DFT results

With PBEsol on r2SCAN geometries, we obtain for vacancy-mediated silicon self-diffusion in MoSi$_2$ (molybdenum disilicide) (No. 139) (self-diffusion) (remark: not checked against measurements; activation energies built on it missed their lab check) a migration barrier (within the (001) plane) of 0.57 eV and a upper bound on the migration barrier (in all three dimensions) of 1.21 eV. Calculations on the vacancy left by removing one Si atom from the Si-terminated (130) surface of C49 ZrSi$_2$ (without reconstruction, thermodynamically most stable termination) with DFT (PBEsol) (remark: the same calculation in r2SCAN missed its lab check on pure metals' adatoms; a lower path may exist; this ideal face wouldn't be stable in equilibrium) yield a migration barrier (across [001]) of 2.07 eV.